| Compound | System | Functional | Remark | Harmonic vibrational frequency [1/cm] |
|---|---|---|---|---|
| α-cristobalite SiO2(101) with 4.9 single silanols per nm² | band of the Mo-O stretch of O bonded to Mo (mixed with the Si-O stretch of O bonded to Mo and Si; the higher in wavenumber of 2 such; one mode per cell) at the reacting site after the step O-MoOCl3* + H → O-MoOCl2* + HCl (earlier: MoOCl4 binds at O-H and loses Cl as HCl), 1.6 nm² cell | PBEsol | such values missed their lab check in r2SCAN+rVV10; the product may have lower forms | 1032 |